{"compound": "Ba9Ge4O", "space_group": "I4/m, no. 87", "method": "r2SCAN", "mass per unit volume [g/cm3]": 5.03, "formation energy with respect to competing phases [meV per atom]": 31, "E_coh per atom [eV atom⁻¹]": 3.54}
{"compound": "LaMnSi", "space_group": "P4/nmm", "method": "HSE06", "magnetic moment [μB per atom]": 0.00, "measured": "saturation moment per atom 0.08 μB (PbFCl type)"}
{"compound": "FeAsO4", "space_group": "P3_121, no. 152", "method": "r2SCAN+rVV10", "theoretical band-gap energy [eV]": 2.55}
{"compound": "GeSi4C5", "space_group": "P6_3mc, no. 186", "method": "r2SCAN+rVV10", "modulus of elasticity in shear [GPa]": 192, "modulus of elasticity in tension [GPa]": 448}
{"compound": "CoCuGa2Ge", "space_group": "P3m1", "method": "r2SCAN", "mass per unit volume [g/cm3]": 7.89, "formation energy with respect to competing phases [meV per atom]": 68, "E_coh per atom [eV atom⁻¹]": 3.70, "total density of states (TDOS) at EF [per eV per atom]": 0.28}
{"compound": "Cu2MoO4", "space_group": "Fddd", "method": "r2SCAN", "mass per unit volume [g/cm3]": 4.64, "formation energy with respect to competing phases [meV per atom]": 52, "E_coh per atom [eV atom⁻¹]": 4.90}
{"compound": "Cs10Mg7Zn3As10", "space_group": "Pmm2, no. 25", "method": "r2SCAN+rVV10", "ΔEf [eV atom⁻¹]": -0.65}
{"compound": "Ti2SnMo(PO4)6", "space_group": "R3, no. 146", "method": "r2SCAN+U+rVV10", "cell volume per atom [Å³/atom]": 13.4}
{"compound": "MgAlSbTe", "space_group": "Pca21", "method": "r2SCAN+rVV10", "compression modulus [GPa]": 46}
{"compound": "W10Hg3Si16", "space_group": "I4/mmm", "method": "r2SCAN+rVV10", "magnetic moment [μB per atom]": 0.00}
{"compound": "MgMoN2(10-14)", "space_group": "P6_3/mmc, no. 194", "method": "r2SCAN+rVV10", "E_surf [J m-2]": 3.15}
{"compound": "chalcopyrite CuInSe2", "space_group": "I-42d, no. 122", "method": "r2SCAN", "minimum anti-site pair energy [eV]": 0.78}